According to DFT-HSE06, RbLi2Sb (Amm2) has a calculated minimum vertical band gap of 1.157 eV. According to DFT-r2SCAN, CdSnZn2Te4 (C2/m, monoclinic) (+1% (010) biaxial strain) has a DOS near EF (about ±0.2 eV) of 0.143 states/eV per atom, a strain energy Es of 1.500 meV/atom and a mean in-plane normal stress in the tension-positive convention of 0.895 GPa. At the DFT-r2SCAN level, In4N2PAs (Pm) (+6.75% shear strain between [010] and [001]) (remark: without LO-TO splitting) shows a highest optical phonon frequency at Γ of 501 cm⁻¹. At the DFT (LDA) level, CrB-type tantalum monoboride (+1.5% uniaxial deformation along [001], cell otherwise fixed) shows a DOS near EF (about ±0.2 eV) of 0.212 states/eV per atom and a mean Fermi speed of 6.399 10⁵ m/s. At the DFT (LDA) level, BaSrAlTaO6 (F-43m) shows an electron effective mass m* of 0.76 m0. At the DFT-PBEsol level, CoPd3Si8 (Cmmm, orthorhombic) shows an E_f of -0.37 eV/atom. According to WC, HfPt2B2 (I4/mmm) has a calculated band gap of 0.00 eV. At the DFT-r2SCAN level, TiV3C4 (Pmm2, orthorhombic) shows a calculated band gap of 0.00 eV.